monoclinic HfO2 in P21/c, Sn on Hf's site next to W on Hf's site, charge 0, spin 1, about C1 symmetry, nucleus: W with 7 O at 2.02 to 2.19 Å, part of the defect and with the most spin | DD-PBE0 on HSE06 geometries | net spin within the atom's Voronoi cell: 1.497 electrons
ordered Hf<sub>0.5</sub>Zr<sub>0.5</sub>O<sub>2</sub> in Pc, pair made of an Y dopant on a Zr site and an Y dopant on a Hf site (Y<sub>Zr</sub>–Y<sub>Hf</sub>), polar orthorhombic phase, Hf and Zr in alternate (001) planes, charge -1, spin 1/2, about C1 symmetry, nucleus: Y with 8 O at 2.15 to 2.98 Å, part of the defect, 2.38 Å from the atom with the most spin | hybrid DFT (HSE06) (remark: this charge is never the stable one) | net spin within the atom's Voronoi cell: -0.002 electrons | d-projected spin magnetization within the atom's PAW sphere: -0.003 electrons
4H-SiC in P63mc, Al on Si's site next to F on C's site, 4H polytype, charge +1, spin 1/2, on the hexagonal site of Si and the quasi-cubic site of C, about Cs symmetry, nucleus: Si with 4 C at 1.87 to 1.89 Å, 3.08 Å from the atom with the most spin | DD-PBE0 on HSE06 geometries (remark: this charge is never the stable one) | net spin within the atom's Voronoi cell: 0.010 electrons